First-principles data

Q: What does MACE-MPA-0 (machine-learned potential) give for NbRuIrCo (space group Pmmm)?
A: The lowest Γ-point phonon frequency excluding acoustic modes (imaginary reported as negative) is 108.2 cm-1.

Q: What does PET-MAD-S 1.6 (machine-learned potential) give for BaZn2InSn (space group I-4m2)?
A: The lowest Γ-point phonon frequency excluding acoustic modes (imaginary reported as negative) is 65.30 cm-1.

Q: What does HSE06 give for InTeS (space group Cmcm) (at 4.5 GPa)?
A: The lowest Γ-point phonon frequency excluding acoustic modes (imaginary reported as negative) is 24.88 cm-1.

Task: estimate the PBEsol result for Ca4YScSe6 (space group C2/m, #12).
Answer: lowest Γ-point phonon frequency excluding acoustic modes (imaginary reported as negative) 97.60 cm-1

Q: What does r2SCAN give for NaCaLaF6 (space group P3, #143) (-3% biaxial strain in the (0001) plane, other dimensions held)?
A: The lowest Γ-point phonon frequency excluding acoustic modes (imaginary reported as negative) is 99.30 cm-1, the average ε∞ is 2.408, the directionally averaged long-wavelength refractive index is 1.552 and the double refraction (ne − no) is 0.026.

Task: estimate the r2SCAN result for BeCdSe2 (space group Cm) (at 1 GPa).
Answer: lowest Γ-point phonon frequency excluding acoustic modes (imaginary reported as negative) 38.31 cm-1, average ε∞ 6.159 and directionally averaged long-wavelength refractive index 2.482

Task: estimate the r2SCAN result for Cd5S3SeTe (space group R3m).
Answer: lowest Γ-point phonon frequency excluding acoustic modes (imaginary reported as negative) 22.41 cm-1, orientation-averaged phonon thermal conductivity at 300 K 3.837 W m-1 K-1, phonon thermal conductivity perpendicular to the c-axis at 300 K 4.484 W m-1 K-1 and κl,avg (300 K, no isotope scattering) 3.916 W m-1 K-1

Task: estimate the PET-OMat-S (machine-learned potential) result for Ca2Ni (space group I4/mcm).
Answer: lowest Γ-point phonon frequency excluding acoustic modes (imaginary reported as negative) -81.58 cm-1

Q: What does SevenNet-l3i5 (machine-learned potential) give for La2BiO2 (space group I4/mmm) (-1.6% biaxial strain in the (001) plane)?
A: The lowest Γ-point phonon frequency excluding acoustic modes (imaginary reported as negative) is 55.53 cm-1.

Q: What does SevenNet-0 (machine-learned potential) give for TiTaNb2Ge2 (space group P4mm)?
A: The lowest Γ-point phonon frequency excluding acoustic modes (imaginary reported as negative) is 95.21 cm-1.

Q: What does PET-OMat-S (machine-learned potential) give for hcp cadmium (at 3 GPa) (remark: doubtful: it relaxed to a cell whose proportions differ from the given one's by over 8%)?
A: The lowest Γ-point phonon frequency excluding acoustic modes (imaginary reported as negative) is 68.84 cm-1.

Task: estimate the PBEsol result for PdNiF6 (space group R-3, #148) (+1.5% shear strain between [0001] and [11-20]).
Answer: lowest Γ-point phonon frequency excluding acoustic modes (imaginary reported as negative) 151.1 cm-1

Q: What does vdW-DF2 give for Lu2RuAgC (space group P4/mmm, #123)?
A: The lowest Γ-point phonon frequency excluding acoustic modes (imaginary reported as negative) is 55.72 cm-1.

Task: estimate the SevenNet-0 (machine-learned potential) result for 2H-gold (-1% uniaxial strain along [11-20]).
Answer: lowest Γ-point phonon frequency excluding acoustic modes (imaginary reported as negative) 33.77 cm-1

Task: estimate the MACE-MPA-0+D3(BJ) (machine-learned potential) result for ilmenite-type magnesium metagermanate (space group R-3, #148) (-1.5% biaxial strain in the (10-10) plane).
Answer: lowest Γ-point phonon frequency excluding acoustic modes (imaginary reported as negative) 193.3 cm-1

Task: estimate the PBEsol result for Heusler GdPd2In.
Answer: lowest Γ-point phonon frequency excluding acoustic modes (imaginary reported as negative) 73.24 cm-1

Q: What does PBEsol give for CsSrBiBr6 (space group P312, #149) (+1.6% biaxial strain in the (11-20) plane)?
A: The lowest Γ-point phonon frequency excluding acoustic modes (imaginary reported as negative) is 14.48 cm-1, the average ε∞ is 3.086 and the directionally averaged long-wavelength refractive index is 1.757.

Task: estimate the PET-OMAD-S+D3(BJ) (machine-learned potential) result for ScAlWO6 (space group P312).
Answer: lowest Γ-point phonon frequency excluding acoustic modes (imaginary reported as negative) 114.1 cm-1, orientation-averaged phonon thermal conductivity at 300 K 7.500 W m-1 K-1, phonon thermal conductivity perpendicular to the c-axis at 300 K 7.766 W m-1 K-1, lattice contribution to the c-axis thermal conductivity at 300 K 6.967 W m-1 K-1 and κl,avg (300 K, no isotope scattering) 7.532 W m-1 K-1

Q: What does HSE06 give for Ba2AuAs (space group Fm-3m, #225)?
A: The lowest Γ-point phonon frequency excluding acoustic modes (imaginary reported as negative) is 55.70 cm-1.

Task: estimate the r2SCAN result for ordered Sr0.5Ca0.5O (space group R-3m, #166).
Answer: lowest Γ-point phonon frequency excluding acoustic modes (imaginary reported as negative) 140.3 cm-1

Q: What does PET-OMat-S (machine-learned potential) give for Sr3CdIn2 (space group P4/mmm, #123)?
A: The lowest Γ-point phonon frequency excluding acoustic modes (imaginary reported as negative) is 53.65 cm-1.

Q: What does r2SCAN give for MnNi7 (space group Fm-3m, #225)?
A: The lowest Γ-point phonon frequency excluding acoustic modes (imaginary reported as negative) is 142.2 cm-1.

Q: What does r2SCAN give for ordered SrRu2GeAs0.5P0.5 (space group Amm2, #38) (-2% biaxial strain in the (100) plane)?
A: The lowest Γ-point phonon frequency excluding acoustic modes (imaginary reported as negative) is 113.3 cm-1.

Q: What does MACE-MPA-0 (machine-learned potential) give for V4TiO8 (space group C2/m, #12) (remark: not the ground state)?
A: The lowest Γ-point phonon frequency excluding acoustic modes (imaginary reported as negative) is -122.2 cm-1.

Task: estimate the SevenNet-l3i5 (machine-learned potential) result for CuNO3 (copper(I) nitrate) (space group R-3c, #167).
Answer: lowest Γ-point phonon frequency excluding acoustic modes (imaginary reported as negative) -57.28 cm-1

Task: estimate the r2SCAN+D3(BJ) result for TiSe2I2 (space group C2/m).
Answer: lowest Γ-point phonon frequency excluding acoustic modes (imaginary reported as negative) 50.77 cm-1

Q: What does r2SCAN give for ordered GaSb0.5P0.5 (space group I-42d, #122)?
A: The lowest Γ-point phonon frequency excluding acoustic modes (imaginary reported as negative) is 74.99 cm-1.

Q: What does LDA give for ordered Hg0.75Zn0.25Te (space group Amm2, #38) (at 2 GPa)?
A: The lowest Γ-point phonon frequency excluding acoustic modes (imaginary reported as negative) is 10.04 cm-1.

Task: estimate the PBEsol result for CdY2ScC (space group P4/mmm, #123).
Answer: lowest Γ-point phonon frequency excluding acoustic modes (imaginary reported as negative) 86.86 cm-1

Task: estimate the PET-OMat-S (machine-learned potential) result for BaNi3 (space group R-3m, #166).
Answer: lowest Γ-point phonon frequency excluding acoustic modes (imaginary reported as negative) 50.46 cm-1

Task: estimate the r2SCAN result for InGa5P5Sb (space group P3m1) (remark: doubtful).
Answer: lowest Γ-point phonon frequency excluding acoustic modes (imaginary reported as negative) 37.08 cm-1

Q: What does PBEsol give for NaRuF6 (space group P312)?
A: The lowest Γ-point phonon frequency excluding acoustic modes (imaginary reported as negative) is 66.49 cm-1.